Computed values

optB88-vdW//rev-vdW-DF2 predicts that SiH3/Rh(211) with 1.7 acac nm⁻² preadsorbed (1.78 nm² cell, acac: acetylacetonate) (remark: the same calculation in rev-vdW-DF2 missed its lab check on clean surfaces; an adsorbed state may be short-lived) has a formation energy relative to SiH4(g) and H2(g) of -2.00 eV.